First-principles data

| Formula | Space group | System | Functional | Result |
|---|---|---|---|---|
| half-Heusler YbPtSb | - | neutral ytterbium self-interstitial (Ybᵢ), simulation box of 24 atoms | r2SCAN meta-GGA | largest host-atom relaxation distance 0.159 Å |
| In₂ZrI₆ | R-3 | atomically thin sheet, 3 monolayers | HISS | VBM depth below vacuum 6.14 eV |
| Cu₂ZnGeS₂Se₂ | Fmm2 | neutral sulfur vacancy (V_S), simulation box of 32 atoms | r2SCAN meta-GGA | mean radial shift ⟨Δr⟩ of the defect's first neighbours (negative if inward) 0.330 Å; largest host-atom relaxation distance 0.600 Å |
| Ti₅In₂Sb | I4/mmm | neutral titanium vacancy (V_Ti) (next to 4 Sb and 8 Ti), simulation box of 32 atoms | r2SCAN meta-GGA | mean radial shift ⟨Δr⟩ of the defect's first neighbours (negative if inward) -0.004 Å; largest host-atom relaxation distance 0.049 Å |